We ran r2SCAN+rVV10 on C18H28N2O2 (P-1) and found that its ΔHf is -0.2 eV per atom.

We ran DFT (r2SCAN) on Mn2Pd8Sn (C2/m) and found that its ΔHf is -0.4 eV per atom.

When SrRhZnIn (R3m) is calculated with DFT (r2SCAN), the ΔHf is -0.4 eV per atom.

We ran DFT (r2SCAN) on Ca3Pd2In3 (P-62m) and found that its ΔHf is -0.6 eV per atom.